{"compound": "TiZrCGe", "space_group": "P-6m2", "method": "DFT (PBEsol)", "remark": "without LO-TO splitting", "highest optical phonon frequency at Γ [cm⁻¹]": 597}
{"compound": "BaPt2Al2", "space_group": "I4/mmm", "system": "in the unit cell of BaPt2Zn2", "method": "DFT (r2SCAN)", "D(E) averaged from about 0.2 eV below to about 0.2 eV above EF [states/eV per atom]": 0.509, "orientationally averaged unscreened plasma frequency [eV]": 5.276, "in-plane Drude plasma frequency [eV]": 5.842, "ħω_p,c [eV]": 3.904, "orientation-averaged ρλ product [10⁻¹⁶ Ω m²]": 12.47, "product of resistivity and electron mean free path in the ab plane [10⁻¹⁶ Ω m²]": 10.15}
{"compound": "LuF3", "space_group": "P-3m1", "method": "hybrid DFT (HSE06)", "theoretical energy gap [eV]": 9.4}
{"compound": "Ti2TaMoSi4", "space_group": "Pmm2", "method": "rSCAN", "D(E) averaged from about 0.2 eV below to about 0.2 eV above EF [states/eV per atom]": 0.467}
{"compound": "InPO4", "space_group": "Cmmm", "method": "DFT (PBEsol)", "formation enthalpy [eV/atom]": -1.6}
{"compound": "Ca2Rh3Zn", "space_group": "R-3m", "method": "hybrid DFT (HSE06)", "remark": "without LO-TO splitting", "highest optical phonon frequency at Γ [cm⁻¹]": 254}
{"compound": "YAu3P", "space_group": "P4mm", "method": "PBEsol+SOC", "remark": "doubtful: it includes the strain energy of another functional's geometry", "formation enthalpy [eV/atom]": -0.5}
{"compound": "BaSrMgAs2", "space_group": "Cm", "method": "MACE-MPA-0 (machine-learned potential)", "polycrystalline shear wave velocity [km/s]": 2.198, "Debye temperature from elastic wave velocities [K]": 231.3}